Simulation summary

[RPBE on r²SCAN geometries] AlNTi₂ in P6₃/mmc, vacancy-mediated lithium diffusion, on the Al sublattice, in a pair with one Al vacancy (remark: the same calculation in r2SCAN missed its lab check): activation energy of diffusion at a fixed vacancy concentration = 0.81 eV